Simulation summary

Within r²SCAN with HSE06 band edges, Cd on Ag's site in orthorhombic Ag2SO4 in Fddd (in the growth that favours it most) (remark: further charges may be stable) is found to have a formation energy in the +1 charge state with the Fermi level at the valence band maximum of -0.41 eV.
triclinic Ni3RuPt in P-1, triclinic was studied in r²SCAN + SOC, where its m_orb(Ru) for M ∥ [1 0.14 −0.21] equals 0.049 Bohr magnetons, its m_orb(Pt) for M ∥ [1 0.14 −0.21] equals 0.042 Bohr magnetons, its m_orb(Ru) for M ∥ [−0.08 1 0] equals 0.029 Bohr magnetons and its m_orb(Pt) for M ∥ [−0.08 1 0] equals 0.081 Bohr magnetons.
an orthorhombic AuSn4(010)/cubic YPt3(100) stack was studied in r²SCAN+rVV10 (remark: the work of separation and contact potential missed their lab checks), where its contact potential difference (CPD) equals -0.88 eV.
Within r2SCAN, a-Ti0.9Nd0.1O1.95/InGaAs2 (remark: a learned potential made the glass; this method failed its lab check) is found to have an insulator density of 3.728 g/cm^3 and an electronic dielectric constant of the gate insulator of 4.543.
Within r2SCAN, tetragonal CrMnIr4Ga2 in P4/mmm, tetragonal is found to have a Mn NQCC (absolute value) of 0.506 MHz, a highest Mn NQR frequency of 0.147 MHz, a V_zz at the Ir nucleus of 5.07 ×10²¹ V/m², an iridium electric field gradient (EFG) asymmetry parameter of 0.54, an Ir NQCC (absolute value) of 100 MHz and a highest Ir NQR frequency of 52.4 MHz.
Within r2SCAN, cubic trimolybdenum heptaantimonide in Im-3m, cubic is found to have a lowest plasmon frequency of 18.17 eV.
Within r²SCAN with HSE06 band edges, a N substitutional on O (NO) in monoclinic SrCa3Hf4O12 in Pm, monoclinic (2c site (0.69, 0.31, 0.66), most favorable growth conditions for this defect) (remark: further charges may be stable) is found to have a formation energy in the +1 charge state with the Fermi level at the valence band maximum of 0.61 eV.
Hole transport in hexagonal molybdenum(IV) telluride in P-6m2, hexagonal was studied in r²SCAN + SOC (remark: The undoped crystal's own electrons and holes change the coefficient by 10 μV/K or more up to 10¹⁹ per cm³ at 900 K, and the second set's often at heavier doping and lower temperature too. Those values hang on the gap, and on giving electrons and holes the same relaxation time. r2SCAN usually makes a gap too narrow. HSE06 gives these bands a gap of 1.17 eV), where its Seebeck coefficient at 900 K and a carrier concentration of 1e+18 cm⁻³ equals 42 μV/K.
MgAg4In2 in P63/mmc was studied in r2SCAN, where its tensile modulus equals 58.2 GPa and its A^U equals 1.4.
BaAu2Ge in I-4m2 was studied in r2SCAN, where its Au NQCC (absolute value) equals 626 MHz, its highest Au NQR frequency equals 324 MHz, its V_zz at the Ge nucleus equals 0.21 ×10²¹ V/m², its Ge NQCC (absolute value) equals 0.998 MHz and its highest Ge NQR frequency equals 0.166 MHz.
The 197Au Mössbauer spectrum of orthorhombic ZrPdAu2 in Pmmn, orthorhombic was studied in r2SCAN, where its quadrupole splitting (QS) at the Au site equals 0.45 mm/s, its V_zz at the Au nucleus equals 3.71 ×10²¹ V/m² and its gold electric field gradient (EFG) asymmetry parameter equals 0.98.
A random alloy of Bi0.467As1.533Te3 in R-3m was studied in HSE06, where its band gap to the lowest conduction band at (0.5, 0, 0.5) on the Brillouin zone boundary equals 0.98 eV, its energy gap E_g from the VBM to the CB valley at k ≈ (0.13, 0.13, 0) equals 1.00 eV and its band gap to the lowest conduction band at (0, 0.5, 1) on the Brillouin zone boundary equals 1.21 eV.